* monoclinic GaAlAsSb [Cm, #8], Ge substitutional on Ga (site 1 of 3), sublattice concentration 1/9: GGA-PBEsol (remark: doubtful) substitution energy 1.0 eV
* trigonal ScGaN$_2$ [P3m1, #156], Si substitutional on Ga, sublattice concentration 1/9: r2SCAN meta-GGA substitution energy 0.1 eV
* monoclinic Hg$_3$Zn$_3$SeTe$_5$ [Pm, #6], Cd substitutional on Hg (site 2 of 3), sublattice concentration 1/6: GGA-PBEsol substitution energy -0.5 eV
* cubic perovskite BaSnO$_3$, Mg substitutional on Sn, sublattice concentration 1/8: r2SCAN meta-GGA (remark: doubtful) substitution energy 1.8 eV